Calculated properties

When NaPuAs2O7 [P1] is calculated with r²SCAN+U, the net magnetic moment μ is 0.00 μB/atom.

When C12H36Cl2MoP4 [I-42m] is calculated with HSE06, the calculated band gap E_g is 2.50 eV.

When AgSeS [P2/m] is calculated with r2SCAN, the mean Bader charge on silver atoms is 0.46 e, the mean Bader charge on selenium atoms is -0.18 e and the mean Bader charge on sulfur atoms is -0.28 e.

We ran r²SCAN+U+rVV10 on Na2AgNiBr6 [P1] and found that its distance between the nearest nickel and bromine atoms is 2.47 Å, its distance between the nearest silver and bromine atoms is 2.63 Å and its distance between the nearest sodium and bromine atoms is 2.84 Å.